DFT results

Calculations on the Ga(Al)–O(N) pair in AlN (charge 0, spin 1/2, about Cs symmetry, nucleus: Al with 4 N at 1.87 to 1.90 Å, 3.09 Å from the atom with the most spin, mean of 2 alike) with PBEsol on HSE06 geometries (remark: this charge is never the stable one; the isotropic part lacks core polarization) yield an isotropic ²⁷Al HFCC of 22.3 MHz and a b(²⁷Al) = (A_∥ − A_iso)/2 of 0.94 MHz.
With DD-PBE0 on HSE06 geometries, we obtain for the C(O)–Ge(Al) pair in sapphire (Al2O3) (charge 0, spin 1/2, about C1 symmetry, nucleus: Al with 5 O at 1.86 to 2.05 Å and 1 C at 2.03 Å, 2.03 Å from the atom with the most spin) (remark: the isotropic part lacks core polarization) an isotropic ²⁷Al HFCC of 70.5 MHz and a b(²⁷Al) = (A_∥ − A_iso)/2 of 8.11 MHz.